{"formula": "cubic diamond (C)", "case": "(Ge_C–C_i) defect complex, charge -1, spin 1/2, about Cs symmetry, nucleus: C with 4 C at 1.44 to 1.58 Å, 2.22 Å from the atom with the most spin, mean of 2 alike", "xc": "HSE06", "¹³C isotropic hyperfine parameter a_iso [MHz]": 68.0, "anisotropic ¹³C HFC A_aniso (A∥ = A_iso + 2A_aniso) [MHz]": 5.35, "Voronoi atomic spin population ρ [electrons]": 0.040, "spin-up minus spin-down s occupation in the atom's PAW sphere [electrons]": 0.009, "PAW-sphere p spin population of the atom [electrons]": 0.024}
{"formula": "4H-SiC", "case": "(Be_Si–Ga_Si) defect complex, 4H polytype, charge 0, spin 1/2, on the hexagonal site of Si and the hexagonal site of Si, about C1 symmetry, nucleus: C with 4 Si at 1.87 to 1.91 Å, 3.06 Å from the atom with the most spin", "xc": "DD-PBE0 on HSE06 geometries", "remark": "not fully relaxed; probably depends on the cell's size", "¹³C isotropic hyperfine parameter a_iso [MHz]": 6.29, "anisotropic ¹³C HFC A_aniso (A∥ = A_iso + 2A_aniso) [MHz]": 6.08, "Voronoi atomic spin population ρ [electrons]": 0.055}